Formula, System, Method, Remark, "EB(Sn 3d5/2) (adsorbate-free surface E_vac = 0, calibrated to one experimental line) [eV]"
hydroxylated SnO2(110) surface of rutile carrying 4.7 terminal plus 4.7 bridging OH per nm², "surface Sn atom (bonded to 6 O, and to Zn of the adsorbate; 2.1 Å below the adsorbate-free surface's top heavy atom) beside the adsorbed product of the step O-H* + O-ZnEt* → (O)2Zn* + C2H6 (earlier: ZnEt2 binds at O-H and loses Et as C2H6), coverage 0.78 per nm²", HSE06 ΔSCF on r²SCAN+rVV10 geometries, "its lab check passed, but had no case like this; its calibration, in a metal, may not carry over; the product may have lower forms", 492.11